Computed values

formula  symmetry  theory  density of states within about 0.2 eV of the Fermi level [states/eV per atom]  spin polarisation near the Fermi level [%]  largest spin moment on one atom [μB]
MnNiCu2  #139  HISS  0.205  2.06  4.287